crystal & symmetry & case & method & remark & magnetization M [μB per atom] \\
\hline
Al8Cu4Np & I4/mmm, #139 & - & GGA-PBEsol & doubtful & 0.34 \\
CCrTiZr & P-6m2, #187 & - & GGA-PBEsol & - & 0.12 \\
CoNi2Ru5 & I4/mmm, #139 & P = 8 GPa & GGA-PBEsol & - & 0.21 \\
AgAuGa2Sm & P4/nmm, #129 & - & PBEsol+SOC & - & 1.17 \\